Simulation summary

crystal; system; theory; remark; binding energy (positive if bound) relative to 3 separate atoms of interstitial H 5.0 Å into the Al0.25Ga0.75N (Fermi level at the VBM of GaN) [eV]
a Ga vacancy with added 3 H near the interface of pseudomorphic Al0.25Ga0.75N on GaN(0001); 4.2 Å into the Al0.25Ga0.75N from interface 1, the Ga face, (0001), of GaN against Al0.25Ga0.75N; r2SCAN meta-GGA; "one site in one model; the defect moves or rebonds away from this site; not checked against measurements"; 6.46